First-principles data

TaMnCoAl (F-43m) by r2SCAN → polaron-renormalized electron effective mass 1.5 m_0
CuRh2O4 (I4_1/amd, #141) by r2SCAN → spin-wave stiffness constant D 260 meV Å², micromagnetic exchange stiffness 1.4 pJ/m
Rb2CaPd3F12 (P-1, #2) by r2SCAN → net magnetic moment μ 0.00 μB/atom
Cs8Au3I4 (C2/m, #12) by HSE06 → calculated min. direct gap 0.57 eV, calculated SOC-corrected band gap 0.39 eV
α-zinc pyrovanadate (C2/c, #15), Mn-on-Zn substitution (Mn_Zn), at the chemical potential limit most favorable to the defect by r²SCAN with HSE06 band edges → formation energy at the VBM for charge state 0 0.01 eV
Ti2Ir2Sn (P4/mbm), 193Ir Mössbauer spectrum by r2SCAN → Ir quadrupole splitting -1.79 mm/s, zz component of the Ir electric-field-gradient tensor in its principal axis system -10.8 ×10²¹ V/m², iridium electric field gradient (EFG) asymmetry parameter 0.65
MnPd3Au (C2/c), 197Au Mössbauer spectrum by r2SCAN → Au quadrupole splitting -0.84 mm/s, zz component of the Au electric-field-gradient tensor in its principal axis system -7.68 ×10²¹ V/m²
MgCr2Pd8 (C2/m, #12) by r²SCAN with spin–orbit coupling → orbital magnetic moment of chromium with spins along the b axis 0.021 μB, orbital moment of Cr with magnetisation in the [0.37 0 1] direction 0.009 μB
Fe–Ta–B–C glass (60 at.% Fe, 5 at.% Ta, 29 at.% B and 6 at.% C) by r2SCAN (remark: a learned potential made the glass; the density missed its lab check) → mean coordination by solid-angle shells 11.470, mean bond length by solid-angle shells 2.40 Å
MnFe2Co3 (P4/mmm, #123) by r2SCAN → lowest-energy plasmon 7.20 eV
Y4Al (I4/m, #87) by r2SCAN → zz component of the Y electric-field-gradient tensor in its principal axis system 0.91 ×10²¹ V/m², yttrium electric field gradient (EFG) asymmetry parameter 0.79, zz component of the Al electric-field-gradient tensor in its principal axis system 0.44 ×10²¹ V/m², magnitude of the Al quadrupole coupling constant 1.56 MHz, highest nuclear quadrupole resonance frequency of aluminum 0.467 MHz
ε-tricobalt nitride by r2SCAN → 298 K rms displacement ⟨u_c²⟩^(1/2) of cobalt atoms 0.069 Å, rms displacement of Co perpendicular to c at 298 K 0.069 Å, 298 K rms displacement ⟨u_c²⟩^(1/2) of nitrogen atoms 0.067 Å, rms displacement of N perpendicular to c at 298 K 0.069 Å